Computed values

| Compound | Case | Theory | Remark | Ea relative to separately adsorbed reactants [eV] |
|---|---|---|---|---|
| the reaction acac* + H2O* → Hacac* + OH* on Mo(321) | Hacac: acetylacetone (enol), acac: acetylacetonate | rev-vdW-DF2 | this method missed its lab check | 0.41 |
| step from cyclo[C(CHCH2)CCHCHCH]* and O* (initial state) to cyclo[C(CHCH2)CCCHCH]* and OH* (final state) on the Ru(10-15) facet | - | RPBE//rev-vdW-DF2 | the barrier may be too low, as DFT didn't follow the whole path | 1.86 |
| surface reaction Si2H6(ads) + Cl(ads) → SiH3SiH2(ads) + HCl(ads) on Rh(111) bearing 4.0 preadsorbed Cl per nm² | lateral cell area: 1.01 nm² | RPBE//rev-vdW-DF2 | it may split as it lands; the path may rise further; only an estimate, as no saddle converged; further bonds break past the saddle; the top lies below the separated reactants or products | -0.01 |